Simulation summary

A surface Ga atom (bonded to 3 N, and to C of the adsorbate; 0.2 Å above the adsorbate-free surface's top heavy atom) beside reacted Pt(MeCp)Me3 (split into C8H13Pt (on Ga and N) and CH3 (on Ga)) on clean (10-10) surface of GaN (1.01 nm⁻² coverage) was studied in r²SCAN on r²SCAN+rVV10 geometries (remark: other products may be lower), where its Bader charge on Ga in the ground state equals 1.51 e and its Q_Bader of Ga (final state, incl. core-hole charge) equals 1.80 e.